DFT-r2SCAN gives BaBeTiO4 in P63 a density of 4.24 g/cc, an energy above the convex hull of competing phases of 73 meV atom⁻¹ and a cohesive energy of the solid of 6.32 eV/atom.